We ran r2SCAN on ordered BeTe₀.₇₅Se₀.₂₅ (P4̄3m) and found that its electronic part of the relative permittivity at the r²SCAN level is 6.60.
We ran r2SCAN on GaO (P42/m) and found that its electronic part of the relative permittivity at the r²SCAN level is 3.77.
We ran r2SCAN on Ba₂MgO₃ (C2/c) and found that its electronic part of the relative permittivity at the r²SCAN level is 3.72.
We ran r2SCAN on ordered Hg₀.₄Zn₀.₆S (C2) and found that its electronic part of the relative permittivity at the r²SCAN level is 6.61.